DFT results

A-type La2O3, under uniaxial strain of +2% in the [1-100] direction, other dimensions fixed by PBE (remark: doubtful) => hole effective mass (harmonic mean over directions) 1.890 m0
ordered Ba0.5Ca0.5TiO3 (P4/mmm), uniaxial strain ε = +0.8% along [110] by r2SCAN (remark: doubtful) => hole effective mass (harmonic mean over directions) 1.215 m0
ordered Ge0.0625Si0.9375 (P3m1), +1.2% [0001]/[11-20] shear strain by HSE06@PBE => calculated VBM–CBM gap 0.91 eV
CuPt-ordered Ga2PAs (R3m), +1% uniaxial strain along [11-20] by MACE-MPA-0+D3(BJ) (machine-learned potential) => volume 21.6 Å^3/atom
Fe2GdGe2 (I4/mmm) by PET-OMat-S (machine-learned potential) => elastic modulus C44 70.14 GPa, Poisson's ratio (Hill) 0.287, aggregate compressional wave velocity VP 4.578 km/s, S-wave velocity of the polycrystalline material 2.502 km/s, Debye temperature from elastic constants 326.3 K
hexagonal WO3 (P6/mmm), -0.8% uniaxial strain along [0001] by PET-OMAD-S (machine-learned potential) => strain energy Es 1.755 meV/atom, axial stress under uniaxial loading (tensile positive) -4.715 GPa
AlAg2Li (P4/mmm), +0.5% isotropic strain within the (001) plane by PBE => near-Fermi-level density of states (DOS, window half-width ≈ 0.2 eV) 0.254 states/eV per atom, average vF 12.09 10⁵ m/s, strain energy Es 0.164 meV/atom, mean in-plane stress (negative in compression) 0.597 GPa
SrGe2O5 (P-1) by SevenNet-0 (machine-learned potential) => formation enthalpy -2.09 eV/atom
SnPt (Pm-3m) by PBEsol => incompressibility 143 GPa
WCoPb2S6 (Fm-3m), at 8 GPa by revTPSS => highest spin moment of any atom 0.864 μ_B
rock-salt GaN by SevenNet-l3i5 (machine-learned potential) => incompressibility 209 GPa [experiment: bulk modulus = 208 GPa (NaCl type, bulk material, high-pressure phase, high-pressure X-ray diffraction)]
Cu2Pt (P-3m1), +1.5% isotropic strain within the (0001) plane by PET-MAD-S 1.6 (machine-learned potential) => wavenumber of the lowest-lying optical phonon at the Brillouin zone centre (negative if imaginary) 87.09 cm-1